{"formula": "4Ha-niobium(IV) selenide", "case": "Se-site Br (site 1 of 4), 1 out of 24", "xc": "r²SCAN+D3(BJ)", "energy of substitution [eV]": -0.63}
{"formula": "Zr6CoSi2", "sg": "No. 157", "case": "Co-site Pt, 1 out of 6", "xc": "r²SCAN+rVV10", "energy of substitution [eV]": -1.72}
{"formula": "Sr2ZnAl3", "sg": "No. 8", "case": "Sr-site Ca (site 2 of 2), 1 out of 8", "xc": "HSE06 hybrid DFT", "energy of substitution [eV]": -0.05}
{"formula": "Ba3V2O8 (barium orthovanadate)", "sg": "No. 166", "case": "vanadium-site Y, 1 out of 4", "xc": "r2SCAN meta-GGA", "energy of substitution [eV]": 4.28}
{"formula": "LaNiP", "sg": "No. 194", "case": "P-site O, 1 out of 12", "xc": "GGA-PBEsol", "energy of substitution [eV]": 0.25}
{"formula": "AlB2-type scandium diboride", "case": "Sc-site Lu, 1 out of 18", "xc": "DFT-LDA", "remark": "doubtful: it includes the strain energy of another functional's geometry", "energy of substitution [eV]": 0.56}
{"formula": "MgIrGe", "sg": "P-62m", "case": "Al substituting for Ge (next to 3 Ir and 6 Mg), 1 in 9", "xc": "SevenNet-0 (machine-learned potential)", "energy of substitution [eV]": -0.22}
{"formula": "NaAg3TiTe4", "sg": "P-43m", "case": "Mg substituting for Ag, 1 in 12", "xc": "r²SCAN+rVV10", "energy of substitution [eV]": -0.91}
{"formula": "KZn4P3", "sg": "No. 166", "case": "Zn-site Hg (4-fold site), 1 out of 16", "xc": "vdW-DF-cx", "remark": "doubtful: it includes the strain energy of another functional's geometry", "energy of substitution [eV]": 0.58}
{"formula": "L10 VRh", "case": "vanadium-site Hf, 1 out of 16", "xc": "AM05", "remark": "doubtful: it includes the strain energy of another functional's geometry", "energy of substitution [eV]": -0.66}
{"formula": "Na3Sn2F6Cl", "sg": "R-3c", "case": "Ca substituting for Na (site 2 of 2), 1 in 6", "xc": "r2SCAN meta-GGA", "energy of substitution [eV]": -1.16}
{"formula": "Ca2Ag5Zn2", "sg": "No. 123", "case": "Zn-site Au, 1 out of 8", "xc": "r2SCAN meta-GGA", "energy of substitution [eV]": -0.55}
{"formula": "Al2SiO5", "sg": "Pnnm", "case": "Hg substituting for Al (5-fold site), 1 in 8", "xc": "r2SCAN meta-GGA", "energy of substitution [eV]": 9.97}
{"formula": "Sn2InSbTe5", "sg": "No. 4", "case": "Sb-site Hg, 1 out of 4", "xc": "vdW-DF", "remark": "doubtful: it includes the strain energy of another functional's geometry", "energy of substitution [eV]": 0.66}
{"formula": "Zr5Ru", "sg": "No. 123", "case": "Zr-site Ti (site 3 of 3), 1 out of 20", "xc": "r2SCAN meta-GGA", "energy of substitution [eV]": 0.24}
{"formula": "A15 Mo3Si", "sg": "Pm-3n", "case": "In substituting for Si, 1 in 8", "xc": "DFT-LDA", "remark": "doubtful: it includes the strain energy of another functional's geometry", "energy of substitution [eV]": 2.04}
{"formula": "CrMnPd6", "sg": "No. 123", "case": "Mn-site Zn, 1 out of 4", "xc": "SevenNet-l3i5 (machine-learned potential)", "energy of substitution [eV]": -0.36}
{"formula": "GeS2 (germanium disulphide)", "sg": "No. 122", "case": "S-site Si, 1 out of 20", "xc": "GGA-PBEsol", "energy of substitution [eV]": 2.04}
{"formula": "ReO2F3 (rhenium dioxytrifluoride)", "sg": "No. 14", "case": "O-site Cl (site 2 of 2), 1 out of 16", "xc": "rVV10", "energy of substitution [eV]": 1.59}
{"formula": "InGaAlN3", "sg": "No. 9", "case": "In-site Zn, 1 out of 6", "xc": "GGA-PBEsol", "energy of substitution [eV]": 1.51}
{"formula": "HfPdSn", "sg": "No. 186", "case": "Hf-site Mo, 1 out of 12", "xc": "HSE06 hybrid DFT", "energy of substitution [eV]": 3.01}
{"formula": "AuIn2", "sg": "Fm-3m", "case": "Mo substituting for Au, 1 in 8", "xc": "r2SCAN meta-GGA", "remark": "doubtful", "energy of substitution [eV]": 2.49}
{"formula": "Cu2O3 (copper sesquioxide)", "sg": "No. 43", "case": "Cu-site Zn, 1 out of 12", "xc": "r2SCAN meta-GGA", "energy of substitution [eV]": -0.82}
{"formula": "Pd2Si (dipalladium silicide)", "sg": "No. 157", "case": "Pd-site Li (4-fold site), 1 out of 18", "xc": "r²SCAN+rVV10", "energy of substitution [eV]": 0.54}